r2SCAN+rVV10 gives atomic O adsorbed on GaN(10-10), with one NH2 on each top Ga and one H on each top N (coverage 1.01 per nm²) (remark: at best metastable, as a reacted form is lower in r2SCAN+rVV10) a min. d(O–N), adsorbate O to surface N of 1.41 Å and a d_min(H···O) for N-H···O hydrogen bonds donated by the surface of 1.60 Å.